| Formula | Case | Functional | Remark | Et − Ev (+2/+1), 4H-SiC [eV] |
|---|---|---|---|---|
| near-interface Si_C in SiO2/4H-SiC (polar faces) | 0.4 Å into 4H-SiC from interface 2 (C face, (000-1), 4H-SiC/SiO2), site bonded to 4 Si | TASK | one site in one model; one charge is only metastable; includes a wider rearrangement of the stack; the same calculation in HSE06 missed its lab check | -1.85 |